Calculated properties

| crystal | system | theory | remark | result |
|---|---|---|---|---|
| Al-substituted rutile TiO2 (8-f.u. supercell, 2 Al_Ti, 1 oxygen vacancy) | lowest-energy configuration found, (100) film under -2% biaxial strain, space group P1, ideal rutile axes | r2SCAN+rVV10 | not checked against measurements; undoped rutile TiO2 comes out much too soft; includes local shifts around the defects | average polar displacement of Ti along a 0.036 Å; avg. Ti polar shift ∥ b 0.030 Å; average Ti polar off-centering along c 0.035 Å; ionic polarisation using formal charges 10.9 μC cm⁻² |
| rutile-phase TiO2 doped substitutionally with 2 Y in place of Ti and interstitially with 2 H per 8 formula units | lowest arrangement found, stress-free, space group Ima2, the ideal rutile cell's axes a ≤ b | r2SCAN+rVV10 | not checked against measurements; undoped rutile TiO2 comes out much too soft; includes local shifts around the defects | average polar displacement of Ti along a 0.028 Å; avg. Ti polar shift ∥ b 0.028 Å; average Ti polar off-centering along c 0.000 Å; ionic polarisation using formal charges 4.9 μC cm⁻² |
| rutile-phase TiO2 doped substitutionally with 2 Ga in place of Ti and interstitially with 2 Li per 8 formula units | lowest-energy configuration found, relaxed to zero stress, space group C2, parent rutile axes with a ≤ b | r2SCAN+rVV10 | not checked against measurements; functionals give different forms of the rutile cell; undoped rutile TiO2 comes out much too soft; includes local shifts around the defects | average polar displacement of Ti along a 0.000 Å; avg. Ti polar shift ∥ b 0.000 Å; average Ti polar off-centering along c 0.001 Å; ionic polarisation using formal charges 3.7 μC cm⁻² |
| perovskite-phase BaTiO3 with 1 yttrium and 1 tantalum co-substituted for titanium in every 8 formula units | lowest-energy configuration found, zero stress, space group Cm, pseudocubic axes with a ≤ b ≤ c | r2SCAN+rVV10 | not checked against measurements; includes local shifts around the defects | average polar displacement of Ti along a 0.092 Å; avg. Ti polar shift ∥ b 0.092 Å; average Ti polar off-centering along c 0.191 Å |
| Y-substituted rutile TiO2 (8-f.u. supercell, 2 Y_Ti, 1 oxygen vacancy) | coherent epitaxial (101) film on RuO2, most stable of the arrangements tested, P1 structure, in the ideal rutile frame | PBEsol | not checked against measurements; the rutile cell is partly reconstructed; undoped rutile TiO2 comes out much too soft; includes local shifts around the defects | average polar displacement of Ti along a 0.081 Å; avg. Ti polar shift ∥ b 0.139 Å; average Ti polar off-centering along c 0.047 Å |
| rutile-type TiO2 with 1 Ca and 2 Ta substituted on the Ti sublattice per 8-formula-unit cell | lowest-energy configuration found, relaxed to zero stress, space group Cm, parent rutile axes with a ≤ b | PBEsol | not checked against measurements; undoped rutile TiO2 comes out much too soft; includes local shifts around the defects | average polar displacement of Ti along a 0.079 Å; avg. Ti polar shift ∥ b 0.079 Å; average Ti polar off-centering along c 0.050 Å |
| Al-substituted rutile TiO2 (16-f.u. supercell, 2 Al_Ti, 1 oxygen vacancy) | lowest arrangement found, (101) film at 0% biaxial strain, space group Fmm2, the ideal rutile cell's axes | LDA | not checked against measurements; functionals give different space groups; for one orientation of the dopants; undoped rutile TiO2 comes out much too soft; includes local shifts around the defects | average polar displacement of Ti along a 0.034 Å; avg. Ti polar shift ∥ b 0.034 Å; average Ti polar off-centering along c 0.000 Å |
| perovskite-phase SrTiO3 with 1 gallium substituted for titanium and 1 hydrogen interstitial for every 4 formula units | lowest in energy of the configurations tested, no applied stress, space group Pm, referred to pseudocubic axes a ≤ b ≤ c | r2SCAN+rVV10 | not checked against measurements; omits the quantum motion that keeps real SrTiO3 non-polar; includes local shifts around the defects | average polar displacement of Ti along a 0.005 Å; avg. Ti polar shift ∥ b 0.000 Å; average Ti polar off-centering along c 0.118 Å |
| rutile TiO2 with 1 Be for Ti and 2 Ta for Ti in 16 formula units | lowest arrangement found, stress-free, space group Cm, the ideal rutile cell's axes a ≤ b | LDA | not checked against measurements; the rutile cell is partly reconstructed; the rutile cell can't hold a distortion that may lower it; undoped rutile TiO2 comes out much too soft; includes local shifts around the defects | average polar displacement of Ti along a 0.018 Å; avg. Ti polar shift ∥ b 0.007 Å; average Ti polar off-centering along c 0.000 Å |
| 8-formula-unit perovskite CaTiO3 cell containing 1 Ti in place of Ca and 1 vacant Ca site | lowest arrangement found, stress-free, space group Pmm2, pseudocubic axes a ≤ b ≤ c | LDA | not checked against measurements; includes local shifts around the defects | average polar displacement of Ti along a 0.000 Å; avg. Ti polar shift ∥ b 0.000 Å; average Ti polar off-centering along c 0.222 Å |
| superlattice built from repeated rutile TiO2/ZrO2 (100) bilayers | 2 and 1 cation planes in turn, stress-free, space group Pnn2, the ideal rutile cell's axes | PBEsol | not checked against measurements; the rutile cell can't hold a distortion that may lower it; undoped rutile TiO2 comes out much too soft | average polar displacement of Ti along a 0.000 Å; avg. Ti polar shift ∥ b 0.000 Å; average Ti polar off-centering along c 0.189 Å |
| Al-substituted rutile TiO2 (8-f.u. supercell, 2 Al_Ti, 1 oxygen vacancy) | coherent (110) epitaxy on MoO2, most stable of the configurations tested, P1, ideal rutile setting with a ≤ b | PBEsol | not checked against measurements; undoped rutile TiO2 comes out much too soft; includes local shifts around the defects | average polar displacement of Ti along a 0.013 Å; avg. Ti polar shift ∥ b 0.018 Å; average Ti polar off-centering along c 0.022 Å |